r²SCAN gives the (021) surface of EuAuIn2 (Cmcm) (ending in Eu over In) an azimuthally averaged tensile surface stress of 1.3 N/m.
r2SCAN+rVV10 predicts that the (1 0 0) face of monoclinic PSe (P21/c) (Se termination above 2 P) has an azimuthally averaged tensile surface stress of 0.0 N/m.
r²SCAN gives the (001) surface of Ca2Zn3Si (Fmmm) (ending in half a plane of Ca over ZnSi) an azimuthally averaged tensile surface stress of 0.3 N/m.
r²SCAN predicts that the (0001) face of rhombohedral Al7Au3Ca (R-3c) (a half-occupied layer of Ca termination above 3 Al) has an azimuthally averaged tensile surface stress of 0.2 N/m.
r²SCAN gives the (1 1 0) face of cubic W3Ti (Fm-3m) (W3Ti termination above W3Ti) an azimuthally averaged tensile surface stress of 4.2 N/m.
r2SCAN+rVV10 predicts that the (1 0 1) face of tetragonal InTe (Te termination above 2 In) has an azimuthally averaged tensile surface stress of -0.2 N/m.
r²SCAN gives the (0 1 0) face of orthorhombic AgCu7 (Cmmm) (a half-occupied layer of CuAg termination above 2 Cu) an azimuthally averaged tensile surface stress of 2.0 N/m.
r2SCAN+rVV10 gives the (100) surface of Ge3SeS2 (P21/m) (ending in Ge over Se and GeS) an azimuthally averaged tensile surface stress of 0.5 N/m.